Computed values

La4FeRuRh2Ge8 in Cm / r2SCAN / computed band gap: 0.0 eV
Hf2SnSiO8 in Imm2 / HSE06 / computed band gap: 4.3 eV
VCo3 in R-3m / r2SCAN / computed band gap: 0.0 eV
Cs2CaH4 in I4/mmm / r²SCAN+rVV10 / computed band gap: 3.4 eV
BaMgCu2 in R-3m, (11-20) surface, 9.0 Å film / HSE06 / computed band gap: 0.0 eV
Fe4Pd5 in I4/mmm / HSE06 / computed band gap: 0.0 eV
CdZnS2 in Pmn21, (110) surface, 13.7 Å film / HSE06 / computed band gap: 2.8 eV
PbSnS2 in C2/m / WC / computed band gap: 0.0 eV; vs observed: PbSnS2 (Pnma): optical gap = 1.05 eV
Na2AgCl3 in I4/mmm, (100) surface, 7.8 Å film / TASK / computed band gap: 4.2 eV
Co3Pt2Ni4 in C2/m / HISS / computed band gap: 0.0 eV
Co5Ir7 in Cmmm / PBEsol+DMFT / computed band gap: 0.0 eV
Ta2WMn, slab cut parallel to the (100) plane, ~9 Å thick ({110} of the parent cubic lattice) / HSE06 / computed band gap: 0.0 eV